* N vacancy with added O near the Si3N4/Si(001) interface, d_int = 0.3 Å (in a-Si3N4, from interface #1): r2SCAN meta-GGA (remark: one site in one model; the carrier is trapped on other atoms nearby; the defect moves or rebonds away from this site; includes a wider rearrangement of the stack; not checked against measurements) O binding energy at fixed charge state q = 0 (free-atom reference, positive = bound) 9.23 eV
* gas-phase dissociative electron attachment e⁻ + MnCp(CO)(NCMe) → Mn(CO)(NCMe)⁻ + Cp, NCMe: acetonitrile: B2GP-PLYP-D3(BJ)//ωB97X-D3(BJ) (remark: not checked against measurements; a ground state's spin is unsure; spin-contaminated) thermochemical threshold at 0 K 2.45 eV
* calcium adatom on a free-standing trigonal-prismatic (2H) WSe2 monolayer: rev-vdW-DF2 equilibrium charge state at midgap 1 e
* GaP (F-43m) with Cd on 6.25% of the Ga sites (1.5×10²¹ cm⁻³), periodic array of neutral dopants, at the undoped r2SCAN lattice, no spin-orbit coupling: LAK on r2SCAN geometries (remark: not checked against measurements) shift of the lowest VBM sublevel (doped − undoped) -0.768 eV, weight of the lowest split VBM level in the spectral function 9 %, doping-induced shift of the second-lowest VBM-derived level 0.208 eV, spectral weight carried by the second-lowest component of the split valence band maximum 89 %